Computed values

(010) face of orthorhombic NiSi (Pnma, b shortest), initially bare, with sulfur adsorbed at an areal density of 14.2 atoms nm⁻², removal of one surface atom as Ni(g), 1.13 nm² cell | RPBE//r2SCAN+rVV10 (remark: not checked against measurements; a rebuilt layer, which a real surface needn't reach; an upper bound; the starting surface has a lower form) | removal energy of the most easily removed site found, with surface species providing any ligands: 4.52 eV